Calculations on AlH(CH3)2 on the Al-terminated (100) surface of NiAl with RPBE//rev-vdW-DF2 (remark: the same calculation in rev-vdW-DF2 missed its lab check; some starts fell apart, so it may be short-lived) yield an adsorption energy, with more negative values meaning stronger binding of -1.47 eV and a formation energy, ΔE_form, using solid Al, CH4 gas and H2 gas as references of 0.34 eV.